Simulation summary

Crystal  Symmetry  Method  Result
CsMnP4O12  #4  r2SCAN+U  Bader partial charge averaged over Cs sites 0.93 e; Bader partial charge averaged over Mn sites 1.98 e; Bader partial charge averaged over P sites 3.87 e; Bader partial charge averaged over O sites -1.53 e
PtAg3Au4  #71  r2SCAN  Bader partial charge averaged over Pt sites -0.24 e; Bader partial charge averaged over Ag sites 0.20 e; Bader partial charge averaged over Au sites -0.09 e
Rb2MnFeCl6  Immm  r2SCAN+U+rVV10  Bader partial charge averaged over Rb sites 0.88 e; Bader partial charge averaged over Mn sites 1.47 e; Bader partial charge averaged over Fe sites 1.38 e; Bader partial charge averaged over Cl sites -0.77 e
6H hexagonal perovskite cesium nickel fluoride  -  r2SCAN+U  Bader partial charge averaged over Cs sites 0.92 e; Bader partial charge averaged over Ni sites 1.48 e; Bader partial charge averaged over F sites -0.80 e
C20H12N4S4  #2  r2SCAN+rVV10  Bader partial charge averaged over C sites 0.18 e; Bader partial charge averaged over H sites 0.08 e; Bader partial charge averaged over N sites -1.28 e; Bader partial charge averaged over S sites 0.13 e
Sc3Ni4Si4  Immm  r2SCAN  Bader partial charge averaged over Sc sites 1.61 e; Bader partial charge averaged over Ni sites -0.79 e; Bader partial charge averaged over Si sites -0.41 e
TiV2S6  C2/m  r2SCAN+rVV10  Bader partial charge averaged over Ti sites 1.82 e; Bader partial charge averaged over V sites 1.58 e; Bader partial charge averaged over S sites -0.83 e
Ta2Ru6B  #225  r2SCAN  Bader partial charge averaged over Ta sites 1.46 e; Bader partial charge averaged over Ru sites -0.47 e; Bader partial charge averaged over B sites -0.08 e
Ba2Ag2CuMgF14  #2  r2SCAN+U  Bader partial charge averaged over Ag sites 1.56 e; Bader partial charge averaged over Ba sites 1.76 e; Bader partial charge averaged over Cu sites 1.46 e; Bader partial charge averaged over Mg sites 1.81 e; Bader partial charge averaged over F sites -0.71 e
KLa4Te5  Immm  r2SCAN+rVV10  Bader partial charge averaged over K sites 0.75 e; Bader partial charge averaged over La sites 1.57 e; Bader partial charge averaged over Te sites -1.41 e
C18H26N4O10S2  #2  r2SCAN+rVV10  Bader partial charge averaged over C sites 0.20 e; Bader partial charge averaged over H sites 0.29 e; Bader partial charge averaged over O sites -1.37 e; Bader partial charge averaged over N sites -1.33 e; Bader partial charge averaged over S sites 4.05 e
La3PdSi3  #12  r2SCAN  Bader partial charge averaged over La sites 1.37 e; Bader partial charge averaged over Pd sites -1.04 e; Bader partial charge averaged over Si sites -1.03 e
FeRh15Ir4  #123  r2SCAN  Bader partial charge averaged over Fe sites 0.76 e; Bader partial charge averaged over Rh sites -0.01 e; Bader partial charge averaged over Ir sites -0.17 e
CaAu2Zn6  #123  r2SCAN  Bader partial charge averaged over Ca sites 1.46 e; Bader partial charge averaged over Au sites -1.03 e; Bader partial charge averaged over Zn sites 0.10 e
La4PtSn  #11  r2SCAN  Bader partial charge averaged over La sites 1.05 e; Bader partial charge averaged over Pt sites -2.27 e; Bader partial charge averaged over Sn sites -1.94 e
Cs5TlBr6  C2/m  r2SCAN+rVV10  Bader partial charge averaged over Cs sites 0.83 e; Bader partial charge averaged over Tl sites 0.68 e; Bader partial charge averaged over Br sites -0.81 e
CaAuBi  #160  r2SCAN+rVV10  Bader partial charge averaged over Ca sites 1.43 e; Bader partial charge averaged over Au sites -1.02 e; Bader partial charge averaged over Bi sites -0.41 e
BaLaGaO4  #19  r2SCAN  Bader partial charge averaged over Ba sites 1.56 e; Bader partial charge averaged over La sites 2.16 e; Bader partial charge averaged over Ga sites 1.83 e; Bader partial charge averaged over O sites -1.39 e
Y2Cu3Zn4  #69  r2SCAN  Bader partial charge averaged over Y sites 1.59 e; Bader partial charge averaged over Cu sites -0.54 e; Bader partial charge averaged over Zn sites -0.39 e
Cu3Zn3Ga  Cmmm  r2SCAN  Bader partial charge averaged over Cu sites -0.20 e; Bader partial charge averaged over Zn sites 0.17 e; Bader partial charge averaged over Ga sites 0.11 e
Sr2Au3Ge5  #72  r2SCAN  Bader partial charge averaged over Sr sites 1.45 e; Bader partial charge averaged over Au sites -0.89 e; Bader partial charge averaged over Ge sites -0.05 e
Sr6Cu3P5  P42mc  r2SCAN+rVV10  Bader partial charge averaged over Sr sites 1.44 e; Bader partial charge averaged over Cu sites -0.12 e; Bader partial charge averaged over P sites -1.65 e
Ag2PbP2O7 (silver lead pyrophosphate)  #2  r2SCAN  Bader partial charge averaged over Ag sites 0.71 e; Bader partial charge averaged over Pb sites 1.52 e; Bader partial charge averaged over P sites 3.85 e; Bader partial charge averaged over O sites -1.52 e
Sr3Pt2Zn3  #63  r2SCAN  Bader partial charge averaged over Sr sites 1.32 e; Bader partial charge averaged over Pt sites -1.58 e; Bader partial charge averaged over Zn sites -0.27 e
Rb3NaHg2H8  P-3m1  r2SCAN  Bader partial charge averaged over Rb sites 0.81 e; Bader partial charge averaged over Na sites 0.83 e; Bader partial charge averaged over Hg sites 0.10 e; Bader partial charge averaged over H sites -0.44 e
SrAuSn  #12  r2SCAN  Bader partial charge averaged over Sr sites 1.39 e; Bader partial charge averaged over Au sites -1.13 e; Bader partial charge averaged over Sn sites -0.26 e
CeAgPb  #186  r2SCAN  Bader partial charge averaged over Ce sites 1.44 e; Bader partial charge averaged over Ag sites -0.62 e; Bader partial charge averaged over Pb sites -0.82 e
Y2Cu3Au  #69  r2SCAN  Bader partial charge averaged over Y sites 1.73 e; Bader partial charge averaged over Cu sites -0.67 e; Bader partial charge averaged over Au sites -1.45 e
NiRh14Al  #123  r2SCAN  Bader partial charge averaged over Ni sites 0.26 e; Bader partial charge averaged over Rh sites -0.17 e; Bader partial charge averaged over Al sites 2.05 e
CaTaSbO6  #163  r2SCAN  Bader partial charge averaged over Ca sites 1.69 e; Bader partial charge averaged over Ta sites 3.02 e; Bader partial charge averaged over Sb sites 3.07 e; Bader partial charge averaged over O sites -1.30 e
Pd8Sn2Sb  #71  r2SCAN  Bader partial charge averaged over Pd sites -0.27 e; Bader partial charge averaged over Sn sites 0.81 e; Bader partial charge averaged over Sb sites 0.58 e
Sc2ZrNi3  #65  r2SCAN  Bader partial charge averaged over Sc sites 1.50 e; Bader partial charge averaged over Zr sites 1.41 e; Bader partial charge averaged over Ni sites -1.47 e